Computed values

When a neutral Ga vacancy (site 3 of 3) in Ga3AlN4 in P3m1 (32-atom cell, from the pure elements) is calculated with SevenNet-l3i5 (machine-learned potential), the formation enthalpy is 7.1 eV.